Computed values

According to DD-PBE0 on HSE06 geometries, a vacancy–carbon defect pair (VSi–CSi) in zincblende Si0.5Ge0.5 (#216) (an ordered alloy, charge +1, spin 1/2, about Cs symmetry, nucleus: Ge with 3 Si at 2.40 to 2.43 Å, 4.16 Å from the atom with the most spin) (remark: sensitive to the k-mesh; the isotropic part lacks core polarization) has an isotropic ⁷³Ge hyperfine constant of -64.2 MHz and an anisotropic ⁷³Ge hyperfine coupling constant b (A∥ = a + 2b) of -7.71 MHz.
At the PBEsol on HSE06 geometries level, Ge on Si's site next to N on O's site in alpha-quartz SiO2 (P3221) (charge +1, spin 1, about C1 symmetry, nucleus: Ge with 3 O at 1.70 to 1.71 Å and 1 N at 1.90 Å, part of the defect, 1.9 Å from the atom with the most spin) (remark: the isotropic part lacks core polarization) shows an isotropic ⁷³Ge hyperfine constant of 9.51 MHz and an anisotropic ⁷³Ge hyperfine coupling constant b (A∥ = a + 2b) of 0.35 MHz.
According to r2SCAN on HSE06 geometries, nitrogen at the oxygen position (NO) in α-quartz GeO2 (charge +1, spin 1, about C1 symmetry, nucleus: Ge with 3 O at 1.71 to 1.72 Å and 1 N at 1.95 Å, 1.95 Å from the atom with the most spin) (remark: a lower, rearranged state exists; the isotropic part lacks core polarization) has an isotropic ⁷³Ge hyperfine constant of 8.33 MHz and an anisotropic ⁷³Ge hyperfine coupling constant b (A∥ = a + 2b) of 0.38 MHz.
At the hybrid DFT (HSE06) level, an oxygen–vacancy defect pair (O_i–V_Ge) in Ge (at the measured lattice, charge -1, spin 1/2, about Cs symmetry, nucleus: Ge with 4 Ge at 2.45 to 2.49 Å, 7.51 Å from the atom with the most spin) (remark: probably depends on the cell's size; sensitive to the k-mesh; the isotropic part lacks core polarization) shows an isotropic ⁷³Ge hyperfine constant of -17.4 MHz and an anisotropic ⁷³Ge hyperfine coupling constant b (A∥ = a + 2b) of -1.18 MHz.